Calculated properties

| Crystal | Space group | Method | Crystal density [g cm⁻³] | Energy relative to competing phases [meV/atom] | Atomization energy per atom [eV atom⁻¹] | Density of states at the Fermi energy [per eV per atom] |
|---|---|---|---|---|---|---|
| CoSiTe4 | P2_1 | r²SCAN+rVV10 | 6.25 | 82 | 3.39 | 0.17 |